Crystal & Symmetry & System & Method & Remark & Result \\
\hline
ScPd$_2$Cu & P4/mmm & - & BEEF-vdW & - & average DOS within approximately ±0.2 eV of the Fermi level 0.436 states/eV per atom; Fermi-surface average of v$_F$ 2.404 10⁵ m/s \\
ordered Ga$_{0.5}$Al$_{0.5}$As$_{0.5}$Sb$_{0.5}$ & P3m1 & at 2 gigapascals & hybrid DFT (HSE06) & - & calculated E$_g$ 1.0 eV \\
CoRhO$_4$ & P2/m & - & RPA@r²SCAN & doubtful: the cell and its end members may not have kept one structure & energy relative to the composition-weighted average of CoO$_2$ and RhO$_2$ in their R$\bar{3}$m forms 22.77 meV per atom \\
LuRhF$_6$ & R$\bar{3}$ & - & WC & - & formation energy -2.7 eV atom⁻¹ \\
NiCu$_2$In & P4/mmm & - & DFT (r2SCAN) & - & formation energy 0.0 eV atom⁻¹ \\
ZrSn$_2$S$_3$Se$_3$ & P3m1 & in the ZrPt$_2$S$_3$Se$_3$ lattice & evGW0@r²SCAN & - & calculated smallest direct gap 1.641 eV \\
Ag$_3$Au$_3$TaNbS$_8$ & C222 & - & DFT-PBEsol & - & isotropic aggregate V$_P$ 3.158 km/s; polycrystalline transverse sound velocity 1.723 km/s; Debye temperature from elastic constants 194.0 K \\
GaAl$_2$PAs$_2$ & P3m1 & at 2 gigapascals & DFT (LDA) & - & atomic volume 21 Å^3/atom \\